Calculated properties

We ran DFT-PBEsol on RhTiGe (P6<sub>3</sub>/mmc) and found that its bulk elastic modulus is 192 GPa. When Ta<sub>4</sub>GeSiN<sub>2</sub> (P-6m2) is calculated with DFT-PBEsol, the bulk elastic modulus is 237 GPa. We ran MACE-MPA-0 (machine-learned potential) on Co4NiAu (P4/mmm) and found that its bulk elastic modulus is 182 GPa. We ran PET-OMAD-S (machine-learned potential) on AlGa<sub>2</sub>BAs<sub>4</sub> (P-42m) and found that its bulk elastic modulus is 75 GPa. We ran MACE-MPA-0+D3(BJ) (machine-learned potential) on NbLa<sub>2</sub>AsO<sub>8</sub> (I-4m2) and found that its bulk elastic modulus is 117 GPa. We ran EAM (force field) on Pt2Cu5Ag (I4/mmm) and found that its bulk elastic modulus is 137 GPa. We ran DFT-PBEsol on IrLaGeN (P4/nmm) and found that its bulk elastic modulus is 157 GPa. We ran DFT-PBEsol on IrPtAl2 (Pmmm) and found that its bulk elastic modulus is 224 GPa. We ran DFT-PBEsol on Cu<sub>3</sub>SbTe<sub>4</sub> (P-43m) and found that its bulk elastic modulus is 58 GPa. We ran MACE-MPA-0 (machine-learned potential) on Ni<sub>4</sub>YGe (Cmmm) and found that its bulk elastic modulus is 149 GPa. We ran DFT-PBEsol on In<sub>2</sub>PAs (C2/m) and found that its bulk elastic modulus is 55 GPa. When Sc<sub>2</sub>LuN (R-3m) is calculated with DFT-PBEsol, the bulk elastic modulus is 78 GPa. When Cu<sub>8</sub>Ni<sub>3</sub>Co (P-3m1) is calculated with DFT-PBEsol, the bulk elastic modulus is 188 GPa. When Lu<sub>4</sub>N<sub>2</sub>O<sub>3</sub> (C2/m) is calculated with PET-OMat-S+D3(BJ) (machine-learned potential), the bulk elastic modulus is 133 GPa. We ran MACE-MPA-0 (machine-learned potential) on Sn<sub>2</sub>Mg<sub>2</sub>Sr (I4/mmm) and found that its bulk elastic modulus is 35 GPa. When Al<sub>3</sub>Ir<sub>2</sub>La (P6/mmm) is calculated with DFT-PBEsol, the bulk elastic modulus is 144 GPa. We ran PET-MAD-S 1.6+D3(BJ) (machine-learned potential) on Ga<sub>2</sub>In<sub>3</sub>As<sub>2</sub>P<sub>3</sub> (R3m) and found that its bulk elastic modulus is 67 GPa. When Au<sub>2</sub>Ni<sub>4</sub>MnMgN<sub>2</sub> (I4/mmm) is calculated with DFT-HSE06 (remark: not the ground state; doubtful), the bulk elastic modulus is 153 GPa. We ran PET-OMAD-S (machine-learned potential) on Ta<sub>2</sub>Nb<sub>5</sub> (R-3m) and found that its bulk elastic modulus is 154 GPa. When TaLuN<sub>2</sub> (P6<sub>3</sub>/mmc) is calculated with DFT-HSE06, the bulk elastic modulus is 279 GPa. When Ge3Se2S (P-1) is calculated with rVV10 (remark: doubtful: it relaxed to a cell whose proportions differ from the given one's by over 8%), the bulk elastic modulus is 31 GPa. When CdTlFCl<sub>2</sub> (P2<sub>1</sub>/m) is calculated with r2SCAN+rVV10, the bulk elastic modulus is 20 GPa. When BaCuIn3 (Pm-3m) is calculated with DFT-PBEsol, the bulk elastic modulus is 44 GPa. When SrLi<sub>2</sub>Se<sub>2</sub> (P-3m1) is calculated with PET-OMat-S (machine-learned potential), the bulk elastic modulus is 37 GPa. When Zr<sub>2</sub>SbS (R3m) is calculated with MACE-MPA-0 (machine-learned potential), the bulk elastic modulus is 122 GPa. We ran DFT-PBEsol on Nb<sub>3</sub>AsN (Pm-3m) and found that its bulk elastic modulus is 223 GPa. We ran DFT-PBEsol on AlZnSr<sub>2</sub> (R3m) and found that its bulk elastic modulus is 20 GPa. We ran PET-OMat-S (machine-learned potential) on Al<sub>6</sub>GaSb<sub>7</sub> (R3m) and found that its bulk elastic modulus is 49 GPa. When PtZrTiS<sub>6</sub> (P3m1) is calculated with r2SCAN+D3(BJ), the bulk elastic modulus is 44 GPa. When Ag<sub>2</sub>IrY<sub>3</sub> (P-3m1) is calculated with DFT-PBEsol, the bulk elastic modulus is 97 GPa. When PtTi<sub>2</sub>S<sub>3</sub>Se<sub>3</sub> (P3m1) is calculated with HSE06+D3(BJ), the bulk elastic modulus is 52 GPa. We ran PET-OMat-S (machine-learned potential) on Zn<sub>3</sub>Cd<sub>3</sub>S<sub>2</sub>Se<sub>4</sub> (P3m1) and found that its bulk elastic modulus is 52 GPa.